{"compound": "hydroxylated α-Al₂O₃(0001) surface with 15.3 bridging OH groups per nm²", "system": "surface O atom (bonded to 2 Al, and to B of the adsorbate; accepting an H bond from O; 0.1 Å above the adsorbate-free surface's top heavy atom) beside the adsorbed product of the step O-H* + B2H6 → O-B2H5* + H2, surface coverage 0.73 nm⁻²", "method": "r2SCAN+rVV10", "remark": "the product may have lower forms", "d_min(O–Al) [Å]": 1.84, "longest O-Al bond distance [Å]": 2.02, "interatomic distance of the O-B bond (substrate to adsorbate) [Å]": 1.35, "H···A contact length of the accepted hydrogen bond (D = O) [Å]": 2.25}